Simulation summary

V2MoFe (P4/mmm, no. 123), Co on the Fe site, sublattice concentration 1/8
functional: r2SCAN
remark: doubtful: the cells may be in different spin or electronic states, so their differences needn't come from the stated change
N(E) within ~0.4 eV of EF: 0.671 states/eV per atom
spin polarization near the Fermi level: 12.98 %
M_tot per cell: 5.553 μ_B
maximum atom-resolved spin moment: 2.413 μ_B

Ba3Nb2S7 (I4/mmm, no. 139)
functional: PBEsol
N(E) within ~0.4 eV of EF: 0.260 states/eV per atom